* tetragonal TiGeO$_{4}$ (I-4m2, No. 119): SevenNet-l3i5+D3(BJ) (machine-learned potential) E$_{f}$ -2.31 eV atom⁻¹
* rhombohedral Ga$_{5}$Al$_{3}$Sb$_{8}$ (R3m, No. 160): PET-OMAD-S (machine-learned potential) E$_{f}$ -0.12 eV atom⁻¹
* tetragonal Rb$_{2}$TeO$_{4}$ (I4/mmm, No. 139): r²SCAN E$_{f}$ -1.55 eV atom⁻¹
* orthorhombic Au$_{6}$InSn (Cmmm, No. 65): rSCAN (remark: doubtful: it includes the strain energy of another functional's geometry) E$_{f}$ -0.07 eV atom⁻¹
* rhombohedral Co$_{2}$Pd$_{3}$Ni$_{2}$ (R3m, No. 160): r²SCAN (remark: doubtful: it includes the strain energy of another functional's geometry) E$_{f}$ 0.07 eV atom⁻¹
* cubic CrMn$_{2}$ (Fd-3m, No. 227): MACE-MPA-0 (machine-learned potential) E$_{f}$ 0.08 eV atom⁻¹
* tetragonal EuRu$_{2}$SiP (I4mm, No. 107): PBEsol E$_{f}$ -0.97 eV atom⁻¹
* ReAu3Cu (C2/c): PBEsol E$_{f}$ 0.45 eV atom⁻¹
* tetragonal TiCo$_{2}$Al$_{5}$ (I4/mmm, No. 139): BEEF-vdW E$_{f}$ -0.49 eV atom⁻¹
* NaAgMnH6 (F-43m): PBEsol E$_{f}$ 0.13 eV atom⁻¹
* HfTa2NbC3 (R3m): BEEF-vdW (remark: doubtful: it includes the strain energy of another functional's geometry) E$_{f}$ -0.59 eV atom⁻¹
* cubic CuIn$_{4}$ (Im-3m, No. 229): r²SCAN E$_{f}$ 0.03 eV atom⁻¹